DFT results

| Compound | Symmetry | Case | Theory | Mean distance to the nearest neighbour [Å] | Distance between the film's outermost nuclei [Å] | Shortest distance between two atoms [Å] |
|---|---|---|---|---|---|---|
| Ir₃HfSc₂ | P4/mmm, tetragonal | (110) surface plane, 4.4-Å-thick slab | r2SCAN | 2.678 | 2.336 | 2.654 |